Computed values

[HSE06] K3Ag3As2 (R-3m): calculated energy band gap = 1.71 eV
[r2SCAN+rVV10] LiCaSi2 (Pnma): theoretical density = 2.15 g/cm³, decomposition energy (negative if stable) = -14 meV per atom, cohesive energy of the solid = 3.83 eV atom⁻¹, DOS at EF = 0.34 per eV per atom
[r2SCAN] Ag2 Yb1 (Imma, #74): total magnetic moment per atom = 0.00 μB/atom
[phonons alone in r2SCAN, at 300 K] NaSrPt2H6 (P4/mmm): electronic mean free path ℓ at T = 300 K calculated with r²SCAN = 14.8 nm
[r2SCAN] Li2 Rh2 Y1 (I4/mmm, #139): theoretical density = 6.18 g/cm³, decomposition energy (negative if stable) = 222 meV per atom, cohesive energy of the solid = 3.87 eV atom⁻¹, DOS at EF = 0.40 per eV per atom
[r2SCAN] LiBaLuS3 (C2/m): total magnetic moment per atom = 0.00 μB/atom
[r2SCAN] Mg1 Rh1 Si1 (Pnma, #62): theoretical density = 5.61 g/cm³, decomposition energy (negative if stable) = -67 meV per atom, cohesive energy of the solid = 4.69 eV atom⁻¹, DOS at EF = 0.37 per eV per atom
[r2SCAN] As1 Ru1 Sb1 (Pmn21, #31): static relative permittivity = 33.7
[r2SCAN] Pt3 Ta1 (Pmma, #51): formation energy = -0.76 eV atom⁻¹
[HSE06] Bi2 Ca1 O4 (I4/mmm, #139): calculated energy band gap = 1.47 eV
[r2SCAN+rVV10] antiperovskite La3InN: formation energy = -1.06 eV atom⁻¹
[HSE06] As2 Cu3 K3 (R-3m, #166): calculated direct gap Eg^dir = 2.05 eV
[PBEsol] YIr2Si2 (I4/mmm): electrical resistivity at 300 K = 17.5 μΩ cm
[r2SCAN] As1 Mg1 Ni1 (F-43m, #216): electrical resistivity at 300 K = 16.1 μΩ cm
[Boltzmann equation in PET-MAD, on a structure that the potential relaxed and DFT didn't] Au1 P4 Re1 (C2/m, #12), temperature: 300: relative coherence contribution to the lattice thermal conductivity at 300 K (BTE, machine-learned potential) = 1 %, 4-phonon scattering normalised by total scattering for heat-transporting modes at 300 K (phonon Boltzmann equation, MLFF) = 11 %, κ-weighted median phonon MFP (MLIP, BTE, 300 K) = 31.0 nm
[r2SCAN+rVV10] Au1 F2 P1 (I-42d, #122): volume = 23.4 A^3/atom